DFT results

beryllium-doped BAs with a dopant concentration of 10^19.62 cm⁻³, grown at 900 °C and anion share 0.6 by HSE (25% exact exchange, 33% in cubic BN) → acceptor level 0.0488 eV